* InGaZnO4 quenched into the amorphous state at 3 K ps⁻¹, O atom (bonded to 2 Ga and 1 Zn; 3.87 Å from the defect) at interstitial H (charge +1; as a hydroxyl; nearest metals Zn at 2.4 Å, Zn at 2.5 Å, In at 2.7 Å, Ga at 2.7 Å and Zn at 2.8 Å): r2SCAN meta-GGA (remark: such values missed their lab check; a learned potential made the glass; includes a lasting rearrangement of the glass) electric quadrupole coupling constant C_Q of the O-17 nucleus 3.79 MHz, electric-field-gradient (EFG) asymmetry η 0.75